CaF2-type platinum dialuminide, Cd incorporated on the Pt sublattice (Cd_{Pt}), 1 of 16 replaced
functional: r²SCAN
density of electronic states g(E) within roughly 0.4 eV on either side of the Fermi level: 0.353 states/eV per atom

Ag2P4Sr3Zn2 (space group #164), neutral Ag-site vacancy (V_{Ag}), supercell of 33 atoms
functional: PBEsol
density of electronic states g(E) within roughly 0.4 eV on either side of the Fermi level: 0.099 states/eV per atom

Pd3Bi3Sb (space group R-3), As substituting for Bi, 1 in 12
functional: HSE06
density of electronic states g(E) within roughly 0.4 eV on either side of the Fermi level: 0.393 states/eV per atom

Cu4LaPt (space group #216), neutral La-site vacancy (V_{La}), supercell of 24 atoms
functional: HSE06
density of electronic states g(E) within roughly 0.4 eV on either side of the Fermi level: 0.336 states/eV per atom

Nb4Ti4Zn (space group #139), neutral Zn-on-Nb antisite (Zn_{Nb}), supercell of 27 atoms
functional: optB88-vdW
density of electronic states g(E) within roughly 0.4 eV on either side of the Fermi level: 1.188 states/eV per atom

Ni4P2Zr (space group #136)
functional: r²SCAN
density of electronic states g(E) within roughly 0.4 eV on either side of the Fermi level: 0.679 states/eV per atom

cubic Laves phase Cr2Zr, Mo incorporated on the Zr sublattice (Mo_{Zr}), 1 of 8 replaced
functional: r2SCAN+rVV10
remark: doubtful: the average over energy may be far from the value at the Fermi level itself, and can even change the other way
density of electronic states g(E) within roughly 0.4 eV on either side of the Fermi level: 0.705 states/eV per atom

AgAl2Zr2 (space group #127), neutral Ag-on-Zr antisite (Ag_{Zr}), supercell of 40 atoms
functional: r2SCAN+rVV10
density of electronic states g(E) within roughly 0.4 eV on either side of the Fermi level: 0.482 states/eV per atom